Q: What does r²SCAN+rVV10 give for HgBiAs (space group R3m)?
A: The density is 9.11 g/cm^3, the energy relative to competing phases is 104 meV/atom, the cohesive energy per atom is 2.04 eV atom⁻¹ and the DOS at EF is 0.171 per eV per atom.

Task: estimate the r²SCAN, harmonic result for tetragonal Y₅AsS₄ (space group I4/m, #87) (element: Y).
Answer: 1D u_rms(Y) at 298 K (r2SCAN) 0.083 angstrom

Q: What does AMSET (on HSE06's bands) give for wurtzite-stannite HgCu₂GeS₄ (space group Pmn2₁, #31)?
A: The electron mobility (μe) in the PD is 319.9 cm²/Vs and the photodiode hole mobility μh is 24.9 cm²/Vs.

Task: estimate the r²SCAN+rVV10, for one domain at 0 K result for tetragonal ordered Hg₀.₂₅Zn₀.₇₅Te (space group I-42m, #121).
Answer: abs(d33) 0.0 pC/N

Q: What does r²SCAN+rVV10 give for the (0001) surface of Ga2S3 (space group P-3m1)?
A: The surface energy per unit area is 0.13 J m⁻².

Q: What does r²SCAN+rVV10 give for BaCu2SnSe4 (space group Ama2)?
A: The ¹¹⁹Sn QS is 0.32 mm/s.

Q: What does r²SCAN+D4 give for a monoclinic ScBiS₃(001) slab (space group P2₁/m, #11)?
A: The ionization potential is 6.25 eV.

Q: What does r²SCAN give for a tetragonal RbN₃(211) slab (space group P4/mmm, #123)?
A: The surface energy per unit area is 0.16 J m⁻².

Q: What does r²SCAN give for rhombohedral La₂PSe (space group R-3m, #166)?
A: The minimum plasma energy over polarizations is 3.71 eV, the principal plasma energy ratio ħω_p,mid/ħω_p,max is 1, the flat-surface solar absorptance is 60 %, the visible light transmittance of a film 10 nm thick is 74 %, the −ε′/ε″ (633 nm) is 0.00 and the reflectivity at 633 nm is 14 %.

Q: What does r²SCAN give for rhombohedral CrMg₂Y₃S₈ (space group R-3m, #166)?
A: The net magnetization is 0.00 μ_B/atom.

Q: What does r²SCAN give for orthorhombic Sn₂Sb₂Se₅ (space group Pnma, #62)?
A: The net magnetization is 0.00 μ_B/atom.

Task: estimate the r²SCAN result for the (310) surface of Y4ThN5 (space group I4/m).
Answer: work function φ 1.61 eV

Task: estimate the HSE result for Nd3NSe3 (space group Pnma) (remark: 4f levels left out).
Answer: calculated energy band gap 1.70 eV

Task: estimate the r²SCAN result for rhombohedral ordered Ga₀.₅Al₀.₅Sb (space group R3m, #160).
Answer: r2SCAN electronic dielectric constant 12.50

Q: What does r²SCAN+rVV10 give for an orthorhombic NiY₃Ge₂(001) slab (space group Pnma, #62)?
A: The surface energy per unit area is 1.43 J m⁻².

Q: What does r²SCAN give for tetragonal Ta₂B (space group I4/mcm, #140)?
A: The degree of current spin polarization (negative when minority-spin dominated) is 0.00 %, the lowest Drude plasma frequency in any crystal direction is 3.69 eV, the plasma frequency maximized over polarization directions is 6.03 eV, the ρ0λ is 12.4 10⁻¹⁶ Ω m², the ρλ figure of merit along the optimum axis is 7.6 10⁻¹⁶ Ω m² and the ρλ along the worst axis is 18.2 10⁻¹⁶ Ω m².

In the lab, SnS (Pnma) shows a band gap of 1.1 eV.
Q: What does r²SCAN's bands with HSE06+D3's correction to the gap (with spin-orbit coupling) give for orthorhombic SnS (space group Pnma, #62) (temperature: 300, carriers: holes, doping: 19)?
A: The calculated energy gap including spin-orbit interaction is 0.90 eV.

Task: estimate the r²SCAN result for rhombohedral ZrY₃N₄ (space group R-3m, #166).
Answer: bulk elastic modulus 192 GPa

Task: estimate the r²SCAN result for trigonal Mn₂SrP₂ (space group P-3m1, #164).
Answer: maximum local moment m_max 3.88 μB, saturation magnetization 0.00 T and lowest energy among non-FM spin configurations, referenced to FM -375.7 meV per magnetic atom

Q: What does HSE give for Bi2Te4O11 (space group C2/c) (remark: without LO-TO splitting)?
A: The top zone-centre optical mode is 794 cm^-1.

Task: estimate the r²SCAN result for tetragonal Ni₂YGe₃ (space group I4/mmm, #139).
Answer: density 7.18 g/cm^3, energy relative to competing phases 12 meV/atom, cohesive energy per atom 4.76 eV atom⁻¹ and DOS at EF 0.48 per eV per atom

Q: What does HSEsol give for Sr2MgP2 (space group Cmc21)?
A: The calculated energy band gap is 1.89 eV.

Q: What does Boltzmann equation in r²SCAN+rVV10 give for CdAlSbTe (space group Pmn21) (temperature: 300)?
A: The Tr(κL)/3 at 300 K from DFT (r2SCAN) and the Boltzmann transport equation is 5.33 W/(m·K), the smallest principal value of the lattice thermal conductivity tensor at 300 K from r²SCAN with van der Waals interactions is 4.29 W/(m·K), the ratio of maximum to minimum directional lattice thermal conductivity at 300 K from the Boltzmann transport equation with the r2SCAN functional is 1.53, the mean relative spectral width of the phonon modes at 300 K from Boltzmann transport theory at the r²SCAN level is 1.18 % and the relative coherence contribution to the lattice thermal conductivity at 300 K (BTE, r2SCAN) is 0.83 %.

Q: What does r²SCAN give for monoclinic TiGe₂O₆ (space group C2/c, #15)?
A: The formation enthalpy is -2.27 eV atom⁻¹.